Computed values

LAK on r²SCAN geometries gives an O atom (bonded to 1 In, 1 Ga and 1 Zn; 2.92 Å from the defect) at interstitial H (charge -1; as H on metal; nearest metals Zn at 1.7 Å, Zn at 2.0 Å, In at 2.4 Å, In at 2.8 Å and Ga at 3.6 Å) in amorphous In-Ga-Zn-O (In:Ga:Zn = 2:3:1) (remark: such values missed their lab check; a learned potential made the glass; usually not the lowest form at this charge; includes a lasting rearrangement of the glass) a ¹⁷O quadrupole coupling C_Q (eQV_zz/h) of 4.37 MHz. HSE06 on r²SCAN geometries gives an O atom (bonded to 1 In, 1 Ga and 2 Zn; 2.95 Å from the defect) at an O vacancy (charge +2; the missing O was bonded to 1 In, 1 Ga and 1 Zn; nearest metals Ga at 2.4 Å, In at 2.5 Å, Zn at 2.6 Å, Ga at 2.8 Å and Zn at 3.3 Å) in InGaZnO₄ (amorphous, low density, 5.24 g/cm³) (remark: such values missed their lab check; a learned potential made the glass) a ¹⁷O quadrupole coupling C_Q (eQV_zz/h) of 3.27 MHz. LAK on r²SCAN geometries gives an O atom (bonded to 2 Ga and 1 Zn at 1.84 to 1.96 Å) in amorphous gallium-zinc oxide (1:1 Ga:Zn) (sample 5, generated by quenching, no defect introduced) (remark: such values missed their lab check; a learned potential made the glass) a ¹⁷O quadrupole coupling C_Q (eQV_zz/h) of 4.03 MHz. r²SCAN gives an O atom (bonded to 2 In and 2 Zn; 3.86 Å from the defect) at an O vacancy (charge +2; the missing O was bonded to 1 In and 3 Zn; nearest metals Zn at 2.5 Å, In at 2.8 Å, Zn at 2.9 Å, Zn at 3.0 Å and Zn at 3.1 Å) in amorphous indium-zinc oxide (1:2 In:Zn) (remark: such values missed their lab check; a learned potential made the glass) a ¹⁷O quadrupole coupling C_Q (eQV_zz/h) of -2.45 MHz and an EFG asymmetry parameter η of 0.36. LAK on r²SCAN geometries gives an O atom (bonded to 2 Ga and 1 Zn; 3.99 Å from the defect) at interstitial H (charge -1; as a hydroxyl; nearest metals Ga at 2.3 Å, Ga at 2.5 Å, Ga at 2.6 Å, Zn at 2.7 Å and Ga at 2.9 Å) in amorphous Ga-Zn oxide (Ga:Zn = 5:1) (remark: such values missed their lab check; a learned potential made the glass; metals trap two of the electrons) a ¹⁷O quadrupole coupling C_Q (eQV_zz/h) of 4.37 MHz. r²SCAN predicts that an O atom (bonded to 2 In and 2 Zn; 3.12 Å from the defect) at interstitial H (charge -1; as a hydroxyl; nearest metals In at 2.2 Å, Zn at 2.3 Å, Zn at 2.3 Å, Zn at 2.5 Å and Zn at 2.8 Å) in amorphous In-Zn oxide (In:Zn = 1:1) (remark: such values missed their lab check; a learned potential made the glass; it may ionize in a larger cell; metals trap two of the electrons, and in HSE06 such forms are almost never as stable as charge +1) has a ¹⁷O quadrupole coupling C_Q (eQV_zz/h) of 3.73 MHz and an EFG asymmetry parameter η of 0.66. HSE06 on r²SCAN geometries gives an O atom (bonded to 2 In and 2 Ga; 3.74 Å from the defect) at an O vacancy (charge 0; the missing O was bonded to 3 In and 1 Ga; nearest metals Ga at 1.6 Å, In at 2.1 Å, In at 2.6 Å, In at 2.6 Å and Ga at 3.6 Å) in amorphous indium-gallium oxide (1:1 In:Ga) (remark: such values missed their lab check; a learned potential made the glass) a ¹⁷O quadrupole coupling C_Q (eQV_zz/h) of 2.42 MHz. r²SCAN gives an O atom (bonded to 2 In and 1 Ga; 3.49 Å from the defect) at an O vacancy (charge 0; the missing O was bonded to 3 In; nearest metals In at 1.5 Å, In at 2.3 Å, In at 2.8 Å, In at 3.8 Å and In at 3.9 Å) in amorphous In-Ga-Zn-O (In:Ga:Zn = 4:1:1) (remark: such values missed their lab check; a learned potential made the glass; includes a lasting rearrangement of the glass) a ¹⁷O quadrupole coupling C_Q (eQV_zz/h) of 3.98 MHz and an EFG asymmetry parameter η of 0.62. LAK on r²SCAN geometries gives an O atom (bonded to 2 In and 2 Ga; 2.92 Å from the defect) at interstitial H (charge -1; as H on metal; nearest metals In at 1.9 Å, Ga at 1.9 Å, Zn at 2.6 Å, Ga at 2.8 Å and Zn at 3.1 Å) in amorphous In-Ga-Zn-O (In:Ga:Zn = 1:4:1) (remark: such values missed their lab check; a learned potential made the glass; usually not the lowest form at this charge; includes a lasting rearrangement of the glass) a ¹⁷O quadrupole coupling C_Q (eQV_zz/h) of -3.06 MHz. r²SCAN predicts that an O atom (of a hydroxyl; neighbours Ga at 1.86 Å (which has 4 O), In at 2.11 Å (6 O); H at 0.986 Å; 0.99 Å from the defect) at interstitial H (charge -1; as a hydroxyl; nearest metals Ga at 2.2 Å, Ga at 2.4 Å, In at 2.7 Å, In at 3.0 Å and Ga at 3.2 Å) in amorphous indium-gallium oxide (1:5 In:Ga) (remark: such values missed their lab check; a learned potential made the glass; metals trap two of the electrons, and in HSE06 such forms are almost never as stable as charge +1; includes a lasting rearrangement of the glass) has a ¹⁷O quadrupole coupling C_Q (eQV_zz/h) of 5.80 MHz and an EFG asymmetry parameter η of 0.53. LAK on r²SCAN geometries predicts that an O atom (bonded to 2 In and 1 Ga at 1.84 to 2.22 Å) in amorphous In-Ga-Zn-O (In:Ga:Zn = 3:2:1) (sample 6, generated by quenching, no defect introduced) (remark: such values missed their lab check; a learned potential made the glass) has a ¹⁷O quadrupole coupling C_Q (eQV_zz/h) of 5.15 MHz. HSE06 on r²SCAN geometries gives an O atom (bonded to 3 In; 3.57 Å from the defect) at an O vacancy holding one H (charge +1; as H on metal; the missing O was bonded to 2 In and 1 Ga; nearest metals In at 1.8 Å, In at 2.2 Å, Ga at 2.8 Å, In at 3.2 Å and In at 3.6 Å) in amorphous In-Ga-Zn oxide (In:Ga:Zn = 10:1:1) (remark: such values missed their lab check; a learned potential made the glass) a ¹⁷O quadrupole coupling C_Q (eQV_zz/h) of 5.11 MHz. HSE06 on r²SCAN geometries predicts that an O atom (bonded to 2 In and 1 Ga; 2.84 Å from the defect) at an O vacancy (charge +2; the missing O was bonded to 2 In and 1 Ga; nearest metals In at 2.3 Å, Ga at 2.3 Å, In at 2.4 Å, Ga at 3.2 Å and In at 3.4 Å) in amorphous In-Ga oxide (In:Ga = 3:1) (remark: such values missed their lab check; a learned potential made the glass; includes a lasting rearrangement of the glass) has a ¹⁷O quadrupole coupling C_Q (eQV_zz/h) of 6.35 MHz. LAK on r²SCAN geometries gives an O atom (bonded to 1 In and 2 Ga; 3.10 Å from the defect) at an O vacancy (charge 0; the missing O was bonded to 1 In and 2 Ga; nearest metals In at 1.7 Å, Ga at 1.8 Å, Ga at 2.8 Å, Ga at 3.1 Å and In at 3.3 Å) in amorphous In-Ga oxide (In:Ga = 1:2) (remark: such values missed their lab check; a learned potential made the glass; includes a lasting rearrangement of the glass) a ¹⁷O quadrupole coupling C_Q (eQV_zz/h) of 4.14 MHz. HSE06 on r²SCAN geometries gives an O atom (bonded to 3 In and 1 Zn; 2.70 Å from the defect) at an O vacancy with one H 2.3 Å away (charge -1; as H on metal; the missing O was bonded to 3 In and 1 Ga; the metals nearest to the vacant site are Ga at 1.8 Å, In at 2.1 Å, In at 2.3 Å, In at 2.7 Å and Zn at 3.0 Å) in amorphous In-Ga-Zn-O (In:Ga:Zn = 3:1:2) (remark: such values missed their lab check; a learned potential made the glass; the structure isn't a minimum in HSE06; it may ionize in a larger cell; metals trap two of the electrons, and in HSE06 such forms are almost never as stable as charge +1) a ¹⁷O quadrupole coupling C_Q (eQV_zz/h) of 2.08 MHz. HSE06 on r²SCAN geometries gives an O atom (bonded to 2 In and 2 Zn; 2.50 Å from the defect) at an O vacancy (charge +2; the missing O was bonded to 4 Zn; nearest metals Zn at 2.0 Å, Zn at 2.1 Å, Zn at 2.3 Å, Zn at 2.5 Å and Zn at 3.3 Å) in amorphous indium-zinc oxide (1:5 In:Zn) (remark: such values missed their lab check; a learned potential made the glass; includes a lasting rearrangement of the glass) a ¹⁷O quadrupole coupling C_Q (eQV_zz/h) of 3.25 MHz. LAK on r²SCAN geometries gives an O atom (bonded to 4 In; 3.19 Å from the defect) at an O vacancy (charge +2; the missing O was bonded to 2 In and 1 Ga; nearest metals Ga at 2.0 Å, In at 2.3 Å, In at 2.5 Å, Ga at 2.7 Å and In at 3.0 Å) in amorphous indium-gallium oxide (2:1 In:Ga) (remark: such values missed their lab check; a learned potential made the glass) a ¹⁷O quadrupole coupling C_Q (eQV_zz/h) of -2.10 MHz. LAK on r²SCAN geometries gives an O atom (neighbours In at 2.06 Å (which has 6 O), In at 2.07 Å (6 O), In at 2.08 Å (6 O); 3.86 Å from the defect) at an O vacancy holding one H (charge -1; as H on metal; the missing O was bonded to 1 In and 3 Zn; nearest metals Zn at 1.9 Å, Zn at 2.1 Å, Zn at 2.1 Å, In at 2.2 Å and Zn at 3.1 Å) in amorphous In-Zn oxide (In:Zn = 1:3) (remark: such values missed their lab check; a learned potential made the glass; it may ionize in a larger cell; metals trap two of the electrons, and in HSE06 such forms are almost never as stable as charge +1) a ¹⁷O quadrupole coupling C_Q (eQV_zz/h) of 3.95 MHz and an EFG asymmetry parameter η of 0.83. r²SCAN with semicore states predicts that an O atom (bonded to 1 In, 1 Ga and 2 Zn at 1.87 to 2.52 Å) in amorphous In-Ga-Zn oxide (In:Ga:Zn = 1:1:4) (defect-free, quenched sample 6) (remark: such values missed their lab check; a learned potential made the glass) has a ¹⁷O quadrupole coupling C_Q (eQV_zz/h) of 1.41 MHz. r²SCAN gives an O atom (bonded to 4 In; to 3 In without the defect; 3.18 Å from the defect) at an O vacancy (charge +2; the missing O was bonded to 3 In; nearest metals In at 1.9 Å, In at 2.1 Å, In at 3.0 Å, In at 3.6 Å and In at 3.7 Å) in amorphous In-Zn oxide (In:Zn = 5:1) (remark: such values missed their lab check; a learned potential made the glass; includes a lasting rearrangement of the glass) a ¹⁷O quadrupole coupling C_Q (eQV_zz/h) of 2.63 MHz and an EFG asymmetry parameter η of 0.41. LAK on r²SCAN geometries gives an O atom (bonded to 2 In and 2 Zn; 3.03 Å from the defect) at an O vacancy with one H 3.2 Å away (charge -1; as H on metal; the missing O was bonded to 1 In, 1 Ga and 2 Zn; the metals nearest to the vacant site are Ga at 1.5 Å, In at 1.9 Å, Zn at 2.2 Å, In at 3.0 Å and In at 3.6 Å) in amorphous In-Ga-Zn oxide (In:Ga:Zn = 2:1:2) (remark: such values missed their lab check; a learned potential made the glass; metals trap two of the electrons, and in HSE06 such forms are almost never as stable as charge +1) a ¹⁷O quadrupole coupling C_Q (eQV_zz/h) of -2.23 MHz. LAK on r²SCAN geometries gives an O atom (bonded to 3 Ga; 2.91 Å from the defect) at an O vacancy holding one H (charge -1; as H on metal; the missing O was bonded to 3 Ga; nearest metals Ga at 1.4 Å, Ga at 1.5 Å, Ga at 2.6 Å, Ga at 2.8 Å and Ga at 3.4 Å) in glassy Ga₂O₃ (remark: such values missed their lab check; a learned potential made the glass; the structure isn't a minimum in HSE06; metals trap two of the electrons) a ¹⁷O quadrupole coupling C_Q (eQV_zz/h) of 5.41 MHz. HSE06 on r²SCAN geometries gives an O atom (bonded to 2 In and 1 Zn; 2.67 Å from the defect) at interstitial H (charge +1; as a hydroxyl; nearest metals Zn at 2.4 Å, In at 2.5 Å, Zn at 2.7 Å, In at 2.7 Å and Ga at 3.0 Å) in amorphous In-Ga-Zn-O (In:Ga:Zn = 2:1:3) (remark: such values missed their lab check; a learned potential made the glass; includes a lasting rearrangement of the glass) a ¹⁷O quadrupole coupling C_Q (eQV_zz/h) of 5.17 MHz. r²SCAN predicts that an O atom (bonded to 2 Ga and 2 Zn; to 2 Ga and 1 Zn without the defect; 3.23 Å from the defect) at an O vacancy holding one H (charge -1; as H on metal; the missing O was bonded to 1 Ga and 3 Zn; nearest metals Ga at 1.8 Å, Zn at 2.1 Å, Zn at 2.2 Å, Zn at 2.8 Å and Zn at 3.2 Å) in amorphous gallium-zinc oxide (1:2 Ga:Zn) (remark: such values missed their lab check; a learned potential made the glass; metals trap two of the electrons, and in HSE06 such forms are almost never as stable as charge +1; the sign means little, as η is near 1) has a ¹⁷O quadrupole coupling C_Q (eQV_zz/h) of 2.45 MHz and an EFG asymmetry parameter η of 0.99. HSE06 on r²SCAN geometries predicts that an O atom (of a hydroxyl; neighbours Ga at 1.89 Å (which has 5 O), Zn at 1.95 Å (4 O); H at 0.968 Å; 0.97 Å from the defect) at interstitial H (charge +1; as a hydroxyl; nearest metals Zn at 2.4 Å, Ga at 2.4 Å, Ga at 2.6 Å, Zn at 2.6 Å and Ga at 2.8 Å) in amorphous gallium-zinc oxide (2:1 Ga:Zn) (remark: such values missed their lab check; a learned potential made the glass; includes a lasting rearrangement of the glass) has a ¹⁷O quadrupole coupling C_Q (eQV_zz/h) of 7.34 MHz and an EFG asymmetry parameter η of 0.68. r²SCAN predicts that an O atom (bonded to 2 Ga and 1 Zn; 2.74 Å from the defect) at an O vacancy holding one H (charge -1; as H on metal; the missing O was bonded to 1 In and 2 Zn; nearest metals Zn at 1.7 Å, Zn at 1.9 Å, In at 2.3 Å, Ga at 3.3 Å and Ga at 3.7 Å) in amorphous In-Ga-Zn-O (In:Ga:Zn = 1:2:1) (remark: such values missed their lab check; a learned potential made the glass; metals trap two of the electrons, and in HSE06 such forms are almost never as stable as charge +1) has a ¹⁷O quadrupole coupling C_Q (eQV_zz/h) of 4.01 MHz and an EFG asymmetry parameter η of 0.29. HSE06 on r²SCAN geometries predicts that an O atom (bonded to 3 In and 1 Zn; 3.70 Å from the defect) at interstitial H (charge +1; as a hydroxyl; nearest metals In at 2.5 Å, In at 2.6 Å, Zn at 2.6 Å, In at 2.7 Å and Zn at 2.7 Å) in amorphous In-Ga-Zn-O (In:Ga:Zn = 5:1:3) (remark: such values missed their lab check; a learned potential made the glass) has a ¹⁷O quadrupole coupling C_Q (eQV_zz/h) of 1.99 MHz. LAK on r²SCAN geometries predicts that an O atom (bonded to 3 In and 1 Ga at 2.00 to 2.31 Å) in amorphous In-Ga-Zn-O (In:Ga:Zn = 3:1:1) (sample 6, generated by quenching, no defect introduced) (remark: such values missed their lab check; a learned potential made the glass) has a ¹⁷O quadrupole coupling C_Q (eQV_zz/h) of 2.68 MHz. LAK on r²SCAN geometries predicts that an O atom (bonded to 2 In, 1 Ga and 1 Zn at 2.00 to 2.23 Å) in amorphous In-Ga-Zn oxide (In:Ga:Zn = 2:1:1) (defect-free, quenched sample 8) (remark: such values missed their lab check; a learned potential made the glass) has a ¹⁷O quadrupole coupling C_Q (eQV_zz/h) of -1.99 MHz. LAK on r²SCAN geometries gives an O atom (bonded to 1 Ga and 3 Zn; 3.44 Å from the defect) at an O vacancy (charge +2; the missing O was bonded to 2 Ga and 1 Zn; nearest metals Ga at 1.8 Å, Zn at 1.9 Å, Ga at 2.7 Å, In at 3.1 Å and Zn at 3.1 Å) in amorphous In-Ga-Zn oxide (In:Ga:Zn = 1:3:6) (remark: such values missed their lab check; a learned potential made the glass) a ¹⁷O quadrupole coupling C_Q (eQV_zz/h) of -2.39 MHz.